Simulation summary

free-standing (100) slab of polar orthorhombic (Pca21) HfO$_2$ with 8 cation layers, polar axis c, with 2 × (O replaced by 2 F) on each face per 25 Å² cell by r²SCAN+rVV10 (remark: not checked against measurements; the k-mesh can miss a band edge) => ionisation potential averaged over the two faces 9.53 eV, electron affinity averaged over both surfaces 4.49 eV, calculated E$_{gap}$ (counting any surface states) 5.04 eV
free-standing (011) slab of polar orthorhombic (Pca21) Hf$_{0.5}$Zr$_{0.5}$O$_2$ with 4 cation layers, polar axis c, Hf and Zr in alternate planes, with 1 × (F⁻ added on the positive face and O replaced by F on the negative face) per 37 Å² cell by r²SCAN+rVV10 (remark: the same calculation in HSE06 missed its lab check; the k-mesh can miss a band edge) => bulk-referenced ionization potential of the positively polarized surface 8.55 eV, bulk-based ionization potential (IP) of the negative polar face 6.68 eV
freestanding ZrO$_2$ membrane with (100) faces and 8 cation layers, derived from the tetragonal P42/nmc polymorph, indexed on a 3.6 × 3.6 × 5.2 Å cell, with 3 × (O replaced by NH) on each face per 37 Å² cell by r²SCAN+rVV10 (remark: the same calculation in HSE06 missed its lab check; it may have no barrier to the lower form; sensitive to the arrangement of H; only metastable; the k-mesh can miss a band edge) => ionization energy from the bulk VBM at the surface with the higher vacuum level 5.70 eV, ionization energy (IE) from the bulk VBM to the lower of the two faces' vacuum levels 5.61 eV